First-principles data

Within r²SCAN-D4/SMD//B3LYP-D4 with no outer waters and a literature proton hydration energy, the aqueous equilibrium C5H10NO4⁺ ⇌ C5H9NO4 + H⁺ (ligand, in any protonation state: L-glutamate) (remark: the same calculation in ωB97M-V/SMD missed its lab check; the method's mean absolute error on like measurements is 3.4 log units) is found to have an acid dissociation constant (pKa) at 25 °C of 1.8.
Within DLPNO-CCSD(T)/CBS//B3LYP-D4 plus ωB97M-V/SMD solvation with no outer waters and a literature proton hydration energy, the aqueous equilibrium C3H6NO3⁻ ⇌ C3H5NO3²⁻ + H⁺ (ligand, in any protonation state: L-serinate) (remark: the same calculation in ωB97M-V/SMD missed its lab check; the method's mean absolute error on like measurements is 3.2 log units) is found to have an acid dissociation constant (pKa) at 25 °C of 26.2.
the aqueous equilibrium [HfF(OH)(H2O)5]²⁺ ⇌ [HfF(OH)2(H2O)4]⁺ + H⁺ was studied in ωB97M-V/SMD//B3LYP-D4 with no outer waters and a literature proton hydration energy (remark: this method missed its lab check; the method's mean absolute error on like measurements is 4.1 log units), where its acid dissociation constant (pKa) at 25 °C equals -1.5 and its standard molar Gibbs energy of reaction at 25 °C equals -8.4 kJ/mol.
the protolytic equilibrium [WO(C₆H₆O₇)(OH)₂] ⇌ [WO₂(C₆H₆O₇)(OH)]⁻ + H⁺ in aqueous medium (ligand, in any protonation state: citrate) was studied in PBE0-D3(BJ)/SMD//B3LYP-D4 with 12 explicit outer waters (remark: the same calculation in ωB97M-V/SMD missed its lab check; the method's mean absolute error on like measurements is 2.2 log units), where its acid dissociation constant (pKa) at 25 °C equals -0.7.
Within ωB97M-V/C-PCM//B3LYP-D4 with no outer waters and a literature proton hydration energy, the ionization equilibrium [CeF₄(H₂O)₂]⁻ ⇌ H⁺ + [CeF₄(OH)(H₂O)]²⁻ in water (remark: the same calculation in ωB97M-V/SMD missed its lab check) is found to have an acid dissociation constant (pKa) at 25 °C of 12.9.
Within PBE0-D3(BJ)/SMD//B3LYP-D4 with 12 explicit outer waters, the protolytic equilibrium [Ti(OH)₃(H₂O)₃] ⇌ [Ti(OH)₄(H₂O)₂]⁻ + H⁺ in aqueous medium (remark: the same calculation in ωB97M-V/SMD missed its lab check; the method's mean absolute error on like measurements is 2.2 log units) is found to have an acid dissociation constant (pKa) at 25 °C of 11.0.
Within r²SCAN-D4/SMD//B3LYP-D4 with no outer waters and a literature proton hydration energy, the protolytic equilibrium [WF₅(OH)] ⇌ [WOF₅]⁻ + H⁺ in aqueous medium (remark: the same calculation in ωB97M-V/SMD missed its lab check; the method's mean absolute error on like measurements is 4.0 log units) is found to have an acid dissociation constant (pKa) at 25 °C of -15.3.
Within r²SCAN-D4/SMD//B3LYP-D4 with 12 explicit outer waters, the aqueous equilibrium [HfCl(OH)(H2O)6]²⁺ ⇌ [HfCl(OH)2(H2O)4]⁺ + H2O + H⁺ (remark: the same calculation in ωB97M-V/SMD missed its lab check; the method's mean absolute error on like measurements is 2.6 log units) is found to have an acid dissociation constant (pKa) at 25 °C of -1.4.
Within r²SCAN-D4/SMD//B3LYP-D4 with 12 explicit outer waters, the protolytic equilibrium [Ni(C₂O₄)(H₂O)₄] ⇌ [Ni(C₂O₄)(OH)(H₂O)₃]⁻ + H⁺ in aqueous medium (ligand, in any protonation state: oxalate) (remark: the same calculation in ωB97M-V/SMD missed its lab check; the method's mean absolute error on like measurements is 2.6 log units) is found to have an acid dissociation constant (pKa) at 25 °C of 7.2.
the aqueous equilibrium C6H11N3O2²⁺ ⇌ C6H10N3O2⁺ + H⁺ (ligand, in any protonation state: L-histidinate) was studied in PBE0-D3(BJ)/SMD//B3LYP-D4 with no outer waters and a literature proton hydration energy (remark: the same calculation in ωB97M-V/SMD missed its lab check; the method's mean absolute error on like measurements is 3.8 log units), where its acid dissociation constant (pKa) at 25 °C equals 0.2.
Within DLPNO-CCSD(T)/CBS//B3LYP-D4 plus ωB97M-V/SMD solvation with no outer waters and a literature proton hydration energy, the aqueous-phase deprotonation reaction [YF(H₂O)₇]²⁺ → [YF(OH)(H₂O)₆]⁺ + H⁺ (remark: the same calculation in ωB97M-V/SMD missed its lab check; the method's mean absolute error on like measurements is 4.4 log units) is found to have an acid dissociation constant (pKa) at 25 °C of 10.9.
the aqueous equilibrium HNCS ⇌ NCS⁻ + H⁺ (ligand, in any protonation state: thiocyanate) was studied in r²SCAN-D4/SMD//B3LYP-D4 with no outer waters and a literature proton hydration energy (remark: the same calculation in ωB97M-V/SMD missed its lab check; the method's mean absolute error on like measurements is 3.4 log units), where its acid dissociation constant (pKa) at 25 °C equals 3.0.
Within LC-ωPBE-D3(BJ)/SMD//B3LYP-D4 with no outer waters and a literature proton hydration energy, the aqueous equilibrium [Sr(OH)(H2O)7]⁺ ⇌ [Sr(OH)2(H2O)6] + H⁺ (remark: the same calculation in ωB97M-V/SMD missed its lab check; the method's mean absolute error on like measurements is 4.1 log units) is found to have an acid dissociation constant (pKa) at 25 °C of 18.5.
Within PBE0-D3(BJ)/SMD//B3LYP-D4 with 12 explicit outer waters, the protolytic equilibrium [MoOF₃(OH)(H₂O)] ⇌ [MoO₂F₃(H₂O)]⁻ + H⁺ in aqueous medium (remark: the same calculation in ωB97M-V/SMD missed its lab check; the method's mean absolute error on like measurements is 2.2 log units; a species often fell apart among outer waters) is found to have an acid dissociation constant (pKa) at 25 °C of -8.7.
Within ωB97M-V/SMD//B3LYP-D4 with 12 explicit outer waters, the loss of H⁺ from the C₂H₅N₄⁺ cation to give neutral C₂H₄N₄ in water (ligand, in any protonation state: 3-amino-1,2,4-triazole) (remark: the method's mean absolute error on like measurements is 1.1 log units) is found to have an acid dissociation constant (pKa) at 25 °C of 5.2 and a standard molar Gibbs energy of reaction at 25 °C of 29.5 kJ/mol.
[Si(C₂HO₄)(OH)₃(H₂O)] = [Si(C₂O₄)(OH)₃]⁻ + H₂O + H⁺ in water (ligand, in any protonation state: oxalate) was studied in DLPNO-CCSD(T)/CBS//B3LYP-D4 plus ωB97M-V/SMD solvation with no outer waters and a literature proton hydration energy (remark: the same calculation in ωB97M-V/SMD missed its lab check; the method's mean absolute error on like measurements is 4.4 log units), where its acid dissociation constant (pKa) at 25 °C equals -6.4.
Within DLPNO-CCSD(T)/CBS//B3LYP-D4 plus ωB97M-V/SMD solvation with no outer waters and a literature proton hydration energy, the aqueous equilibrium [ZnF3(H2O)2]⁻ ⇌ [ZnF3(OH)]²⁻ + H2O + H⁺ (remark: the same calculation in ωB97M-V/SMD missed its lab check; the method's mean absolute error on like measurements is 4.4 log units) is found to have an acid dissociation constant (pKa) at 25 °C of 10.9.
Within ωB97M-V/SMD//B3LYP-D4 with 12 explicit outer waters, the loss of H⁺ from the C₆H₁₆NO₃⁺ cation to give neutral C₆H₁₅NO₃ in water (ligand, in any protonation state: triethanolamine) (remark: the method's mean absolute error on like measurements is 1.1 log units) is found to have an acid dissociation constant (pKa) at 25 °C of 10.2 and a standard molar Gibbs energy of reaction at 25 °C of 58.2 kJ/mol.
the aqueous equilibrium [Ge(H2O)4]²⁺ ⇌ [Ge(OH)(H2O)2]⁺ + H2O + H⁺ was studied in ωB97M-V/SMD//B3LYP-D4 with 12 explicit outer waters (remark: this method missed its lab check; the method's mean absolute error on like measurements is 1.6 log units), where its acid dissociation constant (pKa) at 25 °C equals -2.7 and its standard molar Gibbs energy of reaction at 25 °C equals -15.5 kJ/mol.
the formation of [Y(OH)₂(H₂O)₅]⁺(aq) from [Y(OH)(H₂O)₇]²⁺(aq) with release of H⁺ and H₂O into solution was studied in ωB97M-V/SMD//B3LYP-D4 with no outer waters and a literature proton hydration energy (remark: this method missed its lab check; the method's mean absolute error on like measurements is 4.1 log units), where its acid dissociation constant (pKa) at 25 °C equals 8.2 and its standard molar Gibbs energy of reaction at 25 °C equals 46.6 kJ/mol.
Within DLPNO-CCSD(T)/CBS//B3LYP-D4 plus ωB97M-V/SMD solvation with no outer waters and a literature proton hydration energy, the aqueous equilibrium [CdCl(H2O)5]⁺ ⇌ [CdCl(OH)(H2O)3] + H2O + H⁺ (remark: the same calculation in ωB97M-V/SMD missed its lab check; the method's mean absolute error on like measurements is 4.4 log units) is found to have an acid dissociation constant (pKa) at 25 °C of 10.2.
Within PBE0-D3(BJ)/SMD//B3LYP-D4 with 12 explicit outer waters, the protolytic equilibrium [PtCl(OH)₃(H₂O)₂] ⇌ [PtCl(OH)₄(H₂O)]⁻ + H⁺ in aqueous medium (remark: the same calculation in ωB97M-V/SMD missed its lab check; the method's mean absolute error on like measurements is 2.2 log units) is found to have an acid dissociation constant (pKa) at 25 °C of 5.7.
H⁺ release on reaction of aqueous [OsO₄(OH)]⁻ with H₂O to form [OsO₄(OH)₂]²⁻ was studied in PBE0-D3(BJ)/SMD//B3LYP-D4 with no outer waters and a literature proton hydration energy (remark: the same calculation in ωB97M-V/SMD missed its lab check; the method's mean absolute error on like measurements is 4.1 log units), where its acid dissociation constant (pKa) at 25 °C equals 23.7.
the aqueous-phase deprotonation reaction [IrCl(H₂O)₅]²⁺ → [IrCl(OH)(H₂O)₄]⁺ + H⁺ was studied in PBE0-D3(BJ)/SMD//B3LYP-D4 with no outer waters and a literature proton hydration energy (remark: the same calculation in ωB97M-V/SMD missed its lab check; the method's mean absolute error on like measurements is 4.1 log units; a structure keeps a stray imaginary mode), where its acid dissociation constant (pKa) at 25 °C equals 1.4.
the aqueous-phase deprotonation reaction [Pd(NH₃)(H₂O)₃]²⁺ → [Pd(NH₃)(OH)(H₂O)₂]⁺ + H⁺ was studied in ωB97M-V/SMD//B3LYP-D4 with 12 explicit outer waters plus a DLPNO-CCSD(T) correction found without them (remark: the same calculation in ωB97M-V/SMD missed its lab check; the method's mean absolute error on like measurements is 1.9 log units), where its acid dissociation constant (pKa) at 25 °C equals 0.3.
the formation of [RuO₂(OH)(H₂O)₂]⁺(aq) from [RuO₂(H₂O)₄]²⁺(aq) with release of H⁺ and H₂O into solution was studied in r²SCAN-D4/SMD//B3LYP-D4 with no outer waters and a literature proton hydration energy (remark: the same calculation in ωB97M-V/SMD missed its lab check; the method's mean absolute error on like measurements is 4.0 log units; a closed shell was kept, though an open one is lower), where its acid dissociation constant (pKa) at 25 °C equals -12.2.
Within PBE0-D3(BJ)/SMD//B3LYP-D4 with no outer waters and a literature proton hydration energy, the reaction [Ag(NH₂OH)(H₂O)₃]⁺ ⇌ [Ag(NH₂OH)(OH)] + 2 H₂O + H⁺ in aqueous solution (ligand, in any protonation state: hydroxylamine) (remark: the same calculation in ωB97M-V/SMD missed its lab check; the method's mean absolute error on like measurements is 4.1 log units) is found to have an acid dissociation constant (pKa) at 25 °C of 9.9.
Within DLPNO-CCSD(T)/CBS//B3LYP-D4 plus ωB97M-V/SMD solvation with no outer waters and a literature proton hydration energy, the aqueous equilibrium [SnCl3(OH)(H2O)2] ⇌ [SnCl3(OH)2(H2O)]⁻ + H⁺ (remark: the same calculation in ωB97M-V/SMD missed its lab check; the method's mean absolute error on like measurements is 4.4 log units) is found to have an acid dissociation constant (pKa) at 25 °C of 1.9.
the acid dissociation [Cu(C₂H₃N₃)(H₂O)₂]⁺(aq) ⇌ [Cu(C₂H₃N₃)(OH)](aq) + H₂O + H⁺(aq) (ligand, in any protonation state: 1,2,4-triazole) was studied in ωB97M-V/C-PCM//B3LYP-D4 with no outer waters and a literature proton hydration energy (remark: the same calculation in ωB97M-V/SMD missed its lab check), where its acid dissociation constant (pKa) at 25 °C equals 6.2.
Within r²SCAN-D4/SMD//B3LYP-D4 with no outer waters and a literature proton hydration energy, the aqueous equilibrium [Fe(NH3)2(H2O)4]²⁺ ⇌ [Fe(NH3)2(OH)(H2O)2]⁺ + H2O + H⁺ (remark: the same calculation in ωB97M-V/SMD missed its lab check; the method's mean absolute error on like measurements is 4.0 log units) is found to have an acid dissociation constant (pKa) at 25 °C of 7.8.
Within ωB97M-V/C-PCM//B3LYP-D4 with no outer waters and a literature proton hydration energy, the formation of [Sb(OH)₂(H₂O)₂]⁺(aq) from [Sb(OH)(H₂O)₄]²⁺(aq) with release of H⁺ and H₂O into solution (remark: the same calculation in ωB97M-V/SMD missed its lab check) is found to have an acid dissociation constant (pKa) at 25 °C of -14.4.
Within PBE0-D3(BJ)/SMD//B3LYP-D4 with no outer waters and a literature proton hydration energy, the protolytic equilibrium [Cu(C₂H₄NO₂)(H₂O)] ⇌ [Cu(C₂H₄NO₂)(OH)]⁻ + H⁺ in aqueous medium (ligand, in any protonation state: glycinate) (remark: the same calculation in ωB97M-V/SMD missed its lab check; the method's mean absolute error on like measurements is 4.1 log units) is found to have an acid dissociation constant (pKa) at 25 °C of 12.0.